First-principles data

| formula | symmetry | case | method | remark | result |
|---|---|---|---|---|---|
| elementary step PH2* → PH* + H* on β-Mo2N(001) (Mo/N termination) | - | - | optB88-vdW//rev-vdW-DF2 | the same calculation in rev-vdW-DF2 missed its lab check; the saddle is mainly another motion than the bond's breaking | transition-state energy relative to the adsorbed reactant 0.06 eV |
| a-C:H with 36 at.% H (modeled as C96H54) | - | one H2O molecule, lowest-energy interstitial site of one cell, centre 2.59 Å from the nearest pristine host atom, shortest nonbonded contact H···H 2.25 Å | rev-vdW-DF2 on r²SCAN+rVV10 geometries | not checked against measurements; the glass is a bond-switching model; for the intact gas, which may also react with the glass | E_sol (vs. free gas, < 0 if bound) -0.51 eV |
| single adsorbed Ru atom at a B step on Ru(0001) with a triangular microfacet and an ordered Sn in every third edge site | - | - | transition-state theory on RPBE with PBEsol's prefactor | the same calculation in r2SCAN+rVV10 missed its lab check on barriers; functionals disagree on its spin; the added element's arrangement is assumed | periphery-diffusion hopping rate per path along the foot of the step at 25 °C 2.9e-05 s⁻¹; periphery-diffusion hopping rate per path along the foot of the step at 100 °C 0.078 s⁻¹; periphery-diffusion hopping rate per path along the foot of the step at 250 °C 620 s⁻¹; periphery-diffusion hopping rate per path along the foot of the step at 400 °C 90000 s⁻¹ |
| cubic AsIn | F-43m | O atom occupying an As lattice site, defects of charge +1, ignoring scattering from mobile carriers | r²SCAN + T-matrix and Boltzmann transport | this method missed its lab check on dopants that give free carriers; the defect's scattering is probably a little low; the host's gap nearly or wholly closes in this functional; rough, as an atom is too loosely held to be harmonic | concentration of defects at which the phonon thermal conductivity at 300 K falls by 10% 1.4e+18 per cm³; concentration of defects at which the phonon thermal conductivity at 300 K falls by 50% 3.5e+19 per cm³ |
| the second transition state in the aqueous cleavage of the In-O bond of In(OH)2(H2O)-OIn(OH)2(H2O) (a cluster model of In2O3) by HO2⁻ (keeping its O-O bond) | - | 3 further explicit waters, etchant at 1 mol/L, a path on which the metal first binds the new group; at this point: 2 H transfers | B3LYP-D4/C-PCM | - | internuclear distance of the scissile In–O bond to the leaving group 2.172 Å; imaginary frequency (absolute value) 1047 cm-1 |
| C | Fd-3m | lattice vacancy next to H in an interstitial position, charge -1, C3v symmetry, local vibrational mode: the 2nd highest of 2, a bend or wag of H across its bond to C, 2-fold degenerate | DFT-r2SCAN | - | fractional contribution of the defect's hydrogen atom to the kinetic energy of the mode 0.62; squared amplitude of the normalized mass-weighted eigenvector on a C atom 1.07 Å from the defect H 0.13; normalised kinetic energy distribution (KED) weight of the C atom contributing more to the mode out of 2 nearby 0.06; mode kinetic energy fraction on the smaller contributor of 2 nearby C atoms 0.05 |
| Σ5 (110)/(7-10)[001] asymmetric tilt grain boundary in fcc Cu | - | - | DFT-r2SCAN | this method missed its lab check | γGB 1.044 J m-2; excess volume per unit area 0.30 Å |
| InLi2Pt | F-43m | - | RPBE + Boltzmann transport with electron-phonon scattering | the same calculation in r2SCAN missed its lab check | intrinsic (phonon-limited) resistivity ρ at 295 K 10.5 micro-ohm cm; carrier mean free path of the electrons at 295 K, as the ρλ product over the electron-phonon resistivity 9.39 nm |
| polar orthorhombic (Pca2_1) Hf0.5Zr0.5O2, La on 12.5% of cation sites, Ce on 6.25% of cation sites, compensating O vacancies on 3.12% of O sites | - | 0 GPa, Hf13Zr13La4Ce2O62 quasirandom supercell, single configuration, single domain, 1-axis on the long axis, 3-axis on the polarization vector as defined from cubic fluorite | r²SCAN+rVV10 | the polar phase is strongly distorted | frozen-ion piezoelectric constant e33 0.40 C/m²; ionic contribution to the piezoelectric coefficient e33 -1.11 C/m²; unrelaxed-ion elastic constant C33 410 GPa |
| Si | Fd-3m | in shear on (001) along [110], other stresses relaxed | DFT-r2SCAN | not checked against measurements | engineering shear strain γm corresponding to the stress maximum 28 % |
| La3Ni4Si4 | Immm | r2SCAN structure, axes a < b < c | DFT-HSE06 | - | ballistic conductance per unit area across the (111) plane 0.502 ×10¹⁵ S/m² |
| the gas-phase reaction Zn(acac)2(NH2Me) → Zn(acac)2 + MeNH2 | - | acac: acetylacetonato | CCSD(T)//PBE0-D3(BJ) | not checked against measurements | ΔH_diss(298 K) of the bond 52.7 kJ/mol |
| van der Waals stack of 5 WSe2 monolayers arranged as AbA BaB AbA BaB AbA | - | stacking notation starts at the bottom, capitals mark anions | HSE06 on r²SCAN+rVV10 geometries | not checked against measurements | calculated Eg 1.61 eV |
| gaseous MoO2(OiPr)⁻ | - | singlet, anion of: isopropoxodioxomolybdenum | ωB97X-D3(BJ) | - | E_ZPE 2.824 eV |
| amorphous Al2O3 sandwiched between Mo(110) electrodes with 6.2 additional O atoms/nm² | - | Mo atom (bonded to 13 Mo at 2.54 to 3.31 Å; 2.3 Å into the electrode from the electrode's outer plane) in a stack | r²SCAN ΔSCF | atoms' shifts narrowly missed their lab check; one small model of the interface; the stack has a lower, rebuilt form | Fermi-level-referenced Mo 3d5/2 binding energy (calibrated with one measured line) 228.15 eV; Mo 3d binding energy shift relative to the average peak position in the electrode interior 0.08 eV |
| substitutional chlorine impurity (Cl_O) in amorphous In-Ga-Zn-O of composition In:Ga:Zn = 2:1:2 | - | n-type limit (EF at the CBM), references ½Cl2 and ½O2 | DFT-r2SCAN | a learned potential made the glass; not checked against measurements; some of its traps are shallow in r2SCAN, and may ionise in a larger cell | σ of the defect formation energy E^f over all sampled sites for q = -1 1.47 eV |
| reaction Mo((CH3)3CN)2(N(CH3)2)2* → Mo((CH3)3CN)2(N(CH3)2)* + N(CH3)2* on Mo(110) precovered with 9.1 O per nm² | - | 1.75 nm² of surface per periodic cell | harmonic transition-state theory on RPBE//rev-vdW-DF2 | the layer rearranges into a higher form than its reference, and a lower one may exist; the saddle has no imaginary mode on a rigid slab; may be too fast, as any rise to the separated fragments isn't counted; the reactant is unbound in this method, so this means little | log10(kf/s⁻¹) at 200 °C 13.0; log10(kf/s⁻¹) at 300 °C 13.1; log10(kf/s⁻¹) at 400 °C 13.1 |
| a-InGaZnO4, surface OH number density = 6.9 per nm² | - | etch step HF(g) → F (on 1 In) + H (on 1 O) (HF splitting its H-F bond, starting over Zn and O), simulation cell with a 1.16 nm² cross-section parallel to the surface | r²SCAN+rVV10 | one patch of a glass that a learned potential made; the surface is metastable, as it has a lower form | zero-point correction to the activation barrier from the adsorbed state -0.02 eV; ZPVE correction to the saddle-point energy relative to isolated reactants 0.05 eV; zero-point correction to the adsorption energy before reaction 0.07 eV; zero-point correction to ΔEr, infinitely separated reactants to product 0.09 eV |
| HfO2 | Pca21 | Mg on Hf's site next to a vacancy of O, in its lowest form at each charge | DD-r²SCAN | the supercell may bias an open shell's anisotropy; not checked against measurements | min eig(Pij), elastic dipole tensor, q = -1, EF − E_VBM = 0 (positive for expansion) -3.8 eV; middle principal elastic dipole moment at charge -1, Fermi level at VBM (sign convention: positive expands the crystal) 1.7 eV; largest principal value of the elastic dipole tensor in charge state -1 with the Fermi level at the VBM (positive for lattice expansion) 4.1 eV |
| non-crystalline SiO2 with 4.1 surface OH groups per square nanometer | - | reaction O-H* + MoOCl4 → O-MoOCl3* + HCl at a full inhibitor layer of bis(dimethylamino)dimethylsilane (bound by SiMe2(NMe2)2 + H* → SiC4H12N* + C2H7N; 2.1 per nm²), cell footprint 1.45 nm² | optB88-vdW//r²SCAN+rVV10 | not checked against measurements; one patch of a glass that a learned potential made; the slab has a lower form | ETS relative to the separated reactants 0.32 eV; increase in TS energy caused by the inhibitor, relative to the uninhibited surface, each at its best site 0.74 eV; ΔE, separated reactants → adsorbed products 0.13 eV; ΔE_rxn (separated reactants → separated products) -0.01 eV |
| parallel bilayer of MoSe2 on WSe2 in AbA AbA stacking | - | site order bottom to top, uppercase = anion, coherently strained layers | HSE06-D3(BJ) on r²SCAN+rVV10 geometries | not checked against measurements | electrostatic potential of the top vacuum region relative to the bottom one -11.7 mV |
| bare (100) face of TiN | - | dicarbonyl(methylcyclopentadienyl)(nitrosyl)molybdenum adsorbed, cell footprint 1.16 nm² | transition-state theory on optB88-vdW//r²SCAN+rVV10 | not checked against measurements | Arrhenius parameter Ea of molecular desorption at 250 °C 2.54 eV; log10 of the rate coefficient for molecular desorption in s⁻¹ at 150 °C -9.7; log10 of the rate coefficient for molecular desorption in s⁻¹ at 250 °C -3.9; log10 of the rate coefficient for molecular desorption in s⁻¹ at 350 °C 0.1; log10 of the rate coefficient for molecular desorption in s⁻¹ at 450 °C 2.8 |
| Ge substituting for one Si atom in the top layer of the Co/Si-terminated CoSi(100) surface | - | - | BEEF-vdW on rescaled rev-vdW-DF2 geometries | the same calculation in rev-vdW-DF2 missed its lab check on pure metals; the clean slab may be magnetic | substitution energy of Ge for Si relative to bulk Ge and bulk Si 0.19 eV |
| surface reaction SiCl2OCH3_ads → CH3O_ads + SiCl2_ads on TaSi2(10-12), Si termination | - | - | r²SCAN+rVV10//rev-vdW-DF2 | the same calculation in rev-vdW-DF2 missed its lab check | transition-state energy relative to the adsorbed reactant 0.49 eV |